Calculated properties

Within HSE06, a (110)-oriented surface of Al1 La5 Mg4 in P4/mmm (t<sub>film</sub> = 5.5 Å) is found to have a density of states within about 0.2 eV of the Fermi level of 1.068 states/eV per atom.
A (11-20)-oriented surface of Mo1 P4 Ta1 W2 in P-6m2 (t<sub>film</sub> = 8.1 Å) was studied in SOGGA, where its density of states within about 0.2 eV of the Fermi level equals 0.804 states/eV per atom.
Within BEEF-vdW, a (100)-oriented surface of In8 Sr1 in I4/mmm (t<sub>film</sub> = 14.7 Å) (remark: doubtful) is found to have a density of states within about 0.2 eV of the Fermi level of 0.396 states/eV per atom.
Within r²SCAN+SOC, a (11-20)-oriented surface of In1 Pd2 Sr1 in P6<sub>3</sub>/mmc (t<sub>film</sub> = 9.2 Å) (remark: doubtful) is found to have a density of states within about 0.2 eV of the Fermi level of 0.396 states/eV per atom.
A (110)-oriented surface of Cu1 Fe1 O1 in P4/nmm (t<sub>film</sub> = 8.0 Å) was studied in optPBE-vdW (remark: not the ground state), where its density of states within about 0.2 eV of the Fermi level equals 0.759 states/eV per atom, its spin polarisation near the Fermi level equals -52.82 % and its largest spin moment on one atom equals 3.185 μB.
Within LDA, a nanosheet of Pt1 S2 Se2 V1 in C2/m (1-layer) is found to have a density of states within about 0.2 eV of the Fermi level of 0.506 states/eV per atom, a spin polarisation near the Fermi level of -13.33 % and a largest spin moment on one atom of 0.345 μB.
Within rVV10, a sheet of PtPdTe3Se in P3m1 (1 layer) (remark: doubtful) is found to have a density of states within about 0.2 eV of the Fermi level of 0.636 states/eV per atom.
The (10-10) surface of hexagonal ZrO in P-62m (16.7 Å film) was studied in HISS, where its density of states within about 0.2 eV of the Fermi level equals 0.242 states/eV per atom.
A (11-20)-oriented surface of C4 Hf2 Ti1 W1 in R3m (t<sub>film</sub> = 6.3 Å) was studied in LDA, where its density of states within about 0.2 eV of the Fermi level equals 0.399 states/eV per atom.
A (0001)-oriented surface of Fe9 Pd2 Pt1 in P-3m1 (t<sub>film</sub> = 6.4 Å) was studied in PBEsol+SOC, where its density of states within about 0.2 eV of the Fermi level equals 1.302 states/eV per atom, its largest spin moment on one atom equals 2.801 μB and its largest orbital moment on one atom, in size equals 0.085 μB.
The (010) surface of Ti5In in Cmmm (12.5 Å film) was studied in PBEsol, where its density of states within about 0.2 eV of the Fermi level equals 1.645 states/eV per atom.
Nb2 Ru1 Ta2 in I4/mmm was studied in LDA, where its density of states within about 0.2 eV of the Fermi level equals 0.630 states/eV per atom.
Within MS-B86bl, a (101) slab of Al1 Cr4 V1 (around 8 angstroms thick, outermost chromium swapped out for tungsten) is found to have a density of states within about 0.2 eV of the Fermi level of 0.818 states/eV per atom.
Within vdW-DF2, the (010) surface of Hf2TiN in Immm (8.1 Å film) is found to have a density of states within about 0.2 eV of the Fermi level of 0.840 states/eV per atom.
A (110) slab of P1 Pt1 Ru1 (around 8 angstroms thick, outermost platinum swapped out for nickel) was studied in PBEsol, where its density of states within about 0.2 eV of the Fermi level equals 0.611 states/eV per atom.
Within HSE06, the (010) surface of Hf2Co2Zn in Immm (10.3 Å film) is found to have a density of states within about 0.2 eV of the Fermi level of 0.436 states/eV per atom.
A (10-11)-oriented surface of Ir2 Pt1 Sc4 in R-3m (t<sub>film</sub> = 11.5 Å) was studied in r²SCAN-L, where its density of states within about 0.2 eV of the Fermi level equals 0.748 states/eV per atom.
A (110)-oriented surface of Ag1 Ca1 Ga1 Mg1 in F-43m (t<sub>film</sub> = 12.2 Å) was studied in PBEsol, where its density of states within about 0.2 eV of the Fermi level equals 0.481 states/eV per atom.
A (110)-oriented surface of Ga1 Ni1 Pd1 Sc1 in F-43m (t<sub>film</sub> = 6.5 Å) was studied in PBEsol, where its density of states within about 0.2 eV of the Fermi level equals 0.650 states/eV per atom.
Within r²SCAN+rVV10, a (110)-oriented surface of Fe1 Mo1 Ta2 in Fm-3m (t<sub>film</sub> = 8.8 Å) is found to have a density of states within about 0.2 eV of the Fermi level of 0.791 states/eV per atom.
Cl1 Cu1 I1 in C2/m was studied in rev-vdW-DF2, where its density of states within about 0.2 eV of the Fermi level equals 0.471 states/eV per atom.
The (001) surface of Ta2Pt4Ni3 in C2/m (22.6 Å film) was studied in SG4, where its density of states within about 0.2 eV of the Fermi level equals 0.833 states/eV per atom.
Within LDA, Ca1 Fe1 Ni1 Si2 in I-4m2 is found to have a density of states within about 0.2 eV of the Fermi level of 0.531 states/eV per atom.
Cu2 Li1 Si1 in Fm-3m was studied in r2SCAN, where its density of states within about 0.2 eV of the Fermi level equals 0.214 states/eV per atom and its mean Fermi velocity equals 11.05 10⁵ m/s.
A (010)-oriented surface of Au2 Ba1 Se4 V1 in I222 (t<sub>film</sub> = 7.8 Å) was studied in PBEsol, where its density of states within about 0.2 eV of the Fermi level equals 0.388 states/eV per atom, its spin polarisation near the Fermi level equals 99.96 % and its largest spin moment on one atom equals 1.047 μB.
Within HISS, Ga1 Mg3 in P-6m2 is found to have a density of states within about 0.2 eV of the Fermi level of 0.321 states/eV per atom.
The (11-20) surface of Sn3Ge4C in P3m1 (10.1 Å film) was studied in r²SCAN+rVV10, where its density of states within about 0.2 eV of the Fermi level equals 0.265 states/eV per atom.
Within HISS, Co2 Ge2 Pd1 in P4/mbm is found to have a density of states within about 0.2 eV of the Fermi level of 0.356 states/eV per atom.
Within HSE06, a (110)-oriented surface of Ir1 Pt1 Si1 in F-43m (t<sub>film</sub> = 11.9 Å) is found to have a density of states within about 0.2 eV of the Fermi level of 0.313 states/eV per atom.
Within PBEsol, C2 Co1 Pu1 in Amm2 is found to have a density of states within about 0.2 eV of the Fermi level of 1.765 states/eV per atom, a mean Fermi velocity of 0.815 10⁵ m/s, a spin polarisation near the Fermi level of 87.34 % and a largest spin moment on one atom of 4.341 μB.
Ag1 Au4 Mn1 in P4/mmm was studied in vdW-DF-C09 (remark: not the ground state), where its density of states within about 0.2 eV of the Fermi level equals 0.380 states/eV per atom, its spin polarisation near the Fermi level equals -23.31 % and its largest spin moment on one atom equals 4.012 μB.
A (010) slab of Al1 Ca2 Si1 (slab thickness of about 11 Å, indexed in the ordered cell, Ca atoms nearest the surface replaced with Sr) was studied in HISS, where its density of states within about 0.2 eV of the Fermi level equals 0.327 states/eV per atom.